YPdScSe<sub>3</sub> [Cmcm, #63] by r2SCAN shifted to the HSE06 gap => calculated onset above band gap 0.15 eV, onset of direct absorption at 10 per μm 2.03 eV, direct absorption at 589 nm 16 per μm, efficiency of an ideal solar cell 0.5 μm thick by direct absorption 24.1 %
NaMgSbS<sub>3</sub> [P2<sub>1</sub>/m, #11] by r2SCAN+rVV10 shifted to the HSE06 gap => calculated onset above band gap 0.25 eV, onset of direct absorption at 10 per μm 2.75 eV, direct absorption at 589 nm 0.39 per μm, efficiency of an ideal solar cell 0.5 μm thick by direct absorption 16.9 %
Sm<sub>3</sub>(BO<sub>3</sub>)S<sub>3</sub> [P-1, #2] by r2SCAN shifted to the HSE06 gap (remark: 4f levels left out) => calculated onset above band gap 0.55 eV, onset of direct absorption at 10 per μm 4.17 eV, direct absorption at 589 nm 0.00 per μm, efficiency of an ideal solar cell 0.5 μm thick by direct absorption 6.0 %
C<sub>14</sub>H<sub>10</sub>N<sub>2</sub>O<sub>2</sub> [P-1, #2] by r2SCAN+rVV10 shifted to the HSE06 gap => calculated onset above band gap 0.02 eV, onset of direct absorption at 10 per μm 2.53 eV, direct absorption at 589 nm 0.00 per μm, efficiency of an ideal solar cell 0.5 μm thick by direct absorption 12.7 %
Ba<sub>4</sub>CaU<sub>3</sub>O<sub>12</sub> [C2/m, #12] by r2SCAN+U shifted to the HSE06 gap => calculated onset above band gap 0.06 eV, onset of direct absorption at 10 per μm 5.59 eV, direct absorption at 589 nm 0.89 per μm, efficiency of an ideal solar cell 0.5 μm thick by direct absorption 21.2 %
La2BiCuS5 [Pnma] by r2SCAN shifted to the HSE06 gap => calculated onset above band gap 0.25 eV, onset of direct absorption at 10 per μm 2.61 eV, direct absorption at 589 nm 1.0 per μm, efficiency of an ideal solar cell 0.5 μm thick by direct absorption 20.0 %
Bi<sub>2</sub>InNbO<sub>7</sub> [Imma, #74] by r2SCAN shifted to the HSE06 gap + spin-orbit coupling => calculated onset above band gap 0.28 eV, onset of direct absorption at 10 per μm 3.39 eV, direct absorption at 589 nm 0.00 per μm, efficiency of an ideal solar cell 0.5 μm thick by direct absorption 4.4 %
GaPSe3S [P1] by r2SCAN+rVV10 shifted to the HSE06 gap => calculated onset above band gap 0.76 eV, onset of direct absorption at 10 per μm 3.54 eV, direct absorption at 589 nm 0.00 per μm, efficiency of an ideal solar cell 0.5 μm thick by direct absorption 2.7 %
RbNaMg2P2 [P4mm] by r2SCAN+rVV10 shifted to the HSE06 gap => calculated onset above band gap 0.09 eV, onset of direct absorption at 10 per μm 2.97 eV, direct absorption at 589 nm 1.7 per μm, efficiency of an ideal solar cell 0.5 μm thick by direct absorption 20.0 %
La<sub>3</sub>CrSe<sub>6</sub> [Pnnm, #58] by r2SCAN+rVV10 shifted to the HSE06 gap => calculated onset above band gap 0.65 eV, onset of direct absorption at 10 per μm 2.13 eV, direct absorption at 589 nm 9.7 per μm, efficiency of an ideal solar cell 0.5 μm thick by direct absorption 12.0 %
CuAlSeS [Cc, #9] by r2SCAN shifted to the HSE06 gap => calculated onset above band gap 0.21 eV, onset of direct absorption at 10 per μm 3.89 eV, direct absorption at 589 nm 0.00 per μm, efficiency of an ideal solar cell 0.5 μm thick by direct absorption 6.4 %
BaAgAuGeS<sub>4</sub> [C2, #5] by r2SCAN+rVV10 shifted to the HSE06 gap => calculated onset above band gap 1.19 eV, onset of direct absorption at 10 per μm 3.30 eV, direct absorption at 589 nm 0.37 per μm, efficiency of an ideal solar cell 0.5 μm thick by direct absorption 11.7 %